Computed values

alpha-quartz germanium dioxide [P3₁21, no. 152], Al–N defect pair (Al_Ge–N_O), charge +1, spin 1/2, about C1 symmetry, nucleus: Al with 3 O at 1.68 to 1.89 Å and 1 N at 1.94 Å, part of the defect, 1.94 Å from the atom with the most spin
functional: HSE06
aluminum-27 nuclear quadrupole coupling eQV_zz/h: -18.8 MHz
η_Q: 0.58
∫(ρ↑ − ρ↓) dV over the atom's Voronoi cell: -0.001 electrons
PAW-sphere s spin population of the atom: -0.002 electrons
p contribution to the site's PAW-sphere spin magnetisation: -0.002 electrons
d-projected spin magnetization within the atom's PAW sphere: 0.001 electrons

2H-aluminum nitride, Os dopant on an Al site, charge -2, spin 3/2, about C3v symmetry, nucleus: Al with 4 N at 1.83 to 1.91 Å, 3.36 Å from the atom with the most spin, mean of 3 alike
functional: PBEsol on HSE06 geometries
aluminum-27 nuclear quadrupole coupling eQV_zz/h: -4.51 MHz
∫(ρ↑ − ρ↓) dV over the atom's Voronoi cell: 0.014 electrons

corundum (alumina), N–Cu defect pair (N_O–Cuᵢ), charge +2, spin 1, about C1 symmetry, nucleus: Al with 5 O at 1.83 to 1.99 Å and 1 N at 2.03 Å, 3.65 Å from the atom with the most spin
functional: DD-PBE0 on HSE06 geometries
aluminum-27 nuclear quadrupole coupling eQV_zz/h: -3.70 MHz
∫(ρ↑ − ρ↓) dV over the atom's Voronoi cell: 0.012 electrons

HfZrO₄ (HZO) [Pc, no. 7], Al–La defect pair (Al_Hf–La_Zr), polar orthorhombic phase, Hf and Zr in alternate (001) planes, charge -1, spin 1/2, about C1 symmetry, nucleus: Al with 5 O at 1.84 to 1.98 Å, part of the defect, 1.87 Å from the atom with the most spin
functional: HSE06
remark: this charge is never the stable one
aluminum-27 nuclear quadrupole coupling eQV_zz/h: 3.22 MHz
η_Q: 0.46
∫(ρ↑ − ρ↓) dV over the atom's Voronoi cell: -0.005 electrons
PAW-sphere s spin population of the atom: -0.001 electrons
p contribution to the site's PAW-sphere spin magnetisation: -0.002 electrons
d-projected spin magnetization within the atom's PAW sphere: -0.001 electrons

zircon-type ZrSiO₄, Al–N defect pair (Al_Si–N_O), charge +3, spin 1/2, about C1 symmetry, nucleus: Al with 4 O at 1.70 to 1.81 Å, part of the defect, 2.94 Å from the atom with the most spin
functional: r2SCAN on HSE06 geometries
aluminum-27 nuclear quadrupole coupling eQV_zz/h: -12.9 MHz
∫(ρ↑ − ρ↓) dV over the atom's Voronoi cell: 0.000 electrons

monoclinic HfO2 [P21/c], Al on Hf's site next to In on Hf's site, charge -1, spin 1/2, about C1 symmetry, nucleus: Al with 6 O at 1.84 to 2.18 Å, part of the defect, 1.87 Å from the atom with the most spin
functional: r2SCAN on HSE06 geometries
remark: this charge is never the stable one
aluminum-27 nuclear quadrupole coupling eQV_zz/h: -4.36 MHz
∫(ρ↑ − ρ↓) dV over the atom's Voronoi cell: -0.005 electrons

monoclinic zirconia, Al–C defect pair (Al_Zr–C_O), charge +2, spin 1/2, on the O site with 3 Zr at a mean 2.09 Å, about C1 symmetry, nucleus: Al with 4 O at 1.81 to 1.94 Å and 1 C at 1.94 Å, part of the defect, 1.94 Å from the atom with the most spin
functional: HSE06
aluminum-27 nuclear quadrupole coupling eQV_zz/h: -8.24 MHz
η_Q: 0.42
∫(ρ↑ − ρ↓) dV over the atom's Voronoi cell: 0.034 electrons
PAW-sphere s spin population of the atom: 0.011 electrons
p contribution to the site's PAW-sphere spin magnetisation: 0.015 electrons
d-projected spin magnetization within the atom's PAW sphere: 0.007 electrons